Calculated properties

At the PBEsol+U level, MgRhAsO₆ (P3̄1c) (remark: without LO-TO splitting) shows an ω_max(Γ) of 673 cm-1.
According to DFT (r2SCAN), CaMg(PO₄)F (C2/c) has an electron Fröhlich parameter αe of 3.67, a binding energy of the electron polaron of 200 meV, an electron polaron effective mass of 1.2 m₀ and an average ħω_LO of 51 meV.
At the r²SCAN+rVV10 and r²SCAN level, tin hexaselenohypodiphosphate (P2₁/c) shows a wavenumber of the most intense infrared band of 421 cm-1, an IIR of the strongest band of 456 km/mol, a total IR intensity of 2896 km/mol and a highest polar LO phonon frequency of 459 cm-1.
At the DFT (r2SCAN) level, YScZn₂Sn₂ (P6₃/mmc) shows a high-energy cut-off of the phonon spectrum of 29 meV.
According to DFT (r2SCAN), K5Li2EuF10 (Pnma) has a root-mean-square displacement of K along one axis at 0 K of 0.060 Å, a root-mean-square displacement of Li along one axis at 0 K of 0.077 Å, a root-mean-square displacement of Eu along one axis at 0 K of 0.034 Å and a root-mean-square displacement of F along one axis at 0 K of 0.069 Å.
At the DFT (r2SCAN) level, BaBiO(BO₃) (Pnma) (at T = 600 K) shows a κL along a in a single 100 nm grain of 0.65 W m⁻¹ K⁻¹, an intragrain lattice thermal conductivity along b for a grain size of 100 nm of 2.1 W m⁻¹ K⁻¹ and a c-axis lattice thermal conductivity of a single 100 nm grain of 0.78 W m⁻¹ K⁻¹.
According to DFT (r2SCAN), BaCaB2O5 (P21/c) (remark: has imaginary modes) has an ε∞ of 2.83, an index of refraction (n) of 1.68, a linear birefringence of 0.075, a reflectance in the transparent region below the gap of 0.065, a high-frequency polarizability α∞ of 11.2 Å³ per formula unit and a highest polar LO phonon frequency of 1471 cm-1.
According to HSE06+SOC, hole-type charge carriers in CuCo₄GaS₈ (F4̄3m) has a (S²σ/τ)_max at T = 300 K of 14 ×10¹⁰ W/(m K² s), a (S²σ/τ)_max at T = 600 K of 39 ×10¹⁰ W/(m K² s) and a (S²σ/τ)_max at T = 900 K of 60 ×10¹⁰ W/(m K² s).